Computed values

At the r2SCAN level, SrZn2AsP [Pnma] shows a mean atomic volume of 21.0 Å3/atom.

According to diffusion Monte Carlo on cohesion (with LDA's fixed nodes, against r²SCAN), Ca2SbN3 [No. 12] has a diffusion Monte Carlo correction to the cohesive energy of -0.02 eV per atom.

At the r2SCAN level, the (22-43) surface of TaMn2Fe6 [No. 148] shows a γ_surf of 2.18 J/m2.

At the r2SCAN level, niobium oxyphosphate (NbO(PO4)) [No. 92] shows a total magnetic moment per atom of 0.00 μB/atom.

At the r²SCAN+rVV10 level, AuNbSbTe4 [P3] shows an E_f of -0.21 eV per atom.

At the r2SCAN level, Mn3Al2Si [No. 12] (no spin) shows a mean atomic volume of 11.8 Å3/atom.

At the r2SCAN level, Mg2Si2As3P [No. 5] shows an E_f of -0.45 eV per atom.

According to r²SCAN+U, LiTlRhMo2O3(PO4)3 [No. 11] has a mean atomic volume of 12.9 Å3/atom.